Simulation summary

According to binary-encounter-Bethe (BEB) theory on G0W0 levels//ωB97X-D3(BJ), gaseous Pt(CO)2 (name: dicarbonylplatinum) (remark: not checked against measurements) has a total electron ionization cross section at 10 eV of 0.411 Å², a total electron ionization cross section at 12 eV of 1.47 Å², a total electron ionization cross section at 15 eV of 2.96 Å², a total electron ionization cross section at 20 eV of 5.42 Å², a total electron ionization cross section at 30 eV of 9.24 Å² and a total electron ionization cross section at 50 eV of 12.4 Å². According to binary-encounter-Bethe (BEB) theory on G0W0 levels//ωB97X-D3(BJ), gaseous CoI2 (name: cobalt diiodide) (remark: not checked against measurements) has a total electron ionization cross section at 10 eV of 0.00490 Å², a total electron ionization cross section at 12 eV of 1.43 Å², a total electron ionization cross section at 15 eV of 4.03 Å², a total electron ionization cross section at 20 eV of 7.37 Å², a total electron ionization cross section at 30 eV of 11.3 Å² and a total electron ionization cross section at 50 eV of 13.6 Å². According to binary-encounter-Bethe (BEB) theory on G0W0 levels//ωB97X-D3(BJ), gaseous Se(NH2)2 (name: diamidoselenium) (remark: not checked against measurements) has a total electron ionization cross section at 10 eV of 0.281 Å², a total electron ionization cross section at 12 eV of 1.04 Å², a total electron ionization cross section at 15 eV of 2.39 Å², a total electron ionization cross section at 20 eV of 4.53 Å², a total electron ionization cross section at 30 eV of 7.49 Å² and a total electron ionization cross section at 50 eV of 9.77 Å². According to binary-encounter-Bethe (BEB) theory on G0W0 levels//ωB97X-D3(BJ), gaseous TiCl3(NC4H8) (name: trichloro(pyrrolidino)titanium) (remark: not checked against measurements) has a total electron ionization cross section at 10 eV of 0.0559 Å², a total electron ionization cross section at 12 eV of 0.476 Å², a total electron ionization cross section at 15 eV of 3.69 Å², a total electron ionization cross section at 20 eV of 9.81 Å², a total electron ionization cross section at 30 eV of 18.4 Å² and a total electron ionization cross section at 50 eV of 25.2 Å².